Simulation summary

At the DFT (PBEsol) level, LiH₂OCl in Pmma shows a G_Hill of 15.88 GPa, a Young's modulus (Voigt–Reuss–Hill average) of 40.69 GPa, a polycrystalline Poisson's ratio ν (Hill average) of 0.282, a v_L (polycrystal) of 5.319 km/s and a transverse wave speed c_T in a polycrystalline solid of 2.933 km/s.